{"compound": "O₃ adsorbed on a bare amorphous HfO₂ slab", "system": "coverage 0.84 × 10¹⁴ cm⁻², molecular state", "method": "r2SCAN+rVV10", "remark": "one small patch, and a learned potential made the glass", "d_min(O_ads-Hf_surf) [angstrom]": 2.03, "shortest O(ads)–O(surf) bond [angstrom]": 1.69, "largest adsorption-induced change in O-O bond length [angstrom]": 0.221}